Computed values

[DFT-LDA] h-tungstic oxide [P6/mmm] (remark: doubtful: it includes the strain energy of another functional's geometry): relative energy E_rel (reference: P4/ncc structure) = 40.83 meV per atom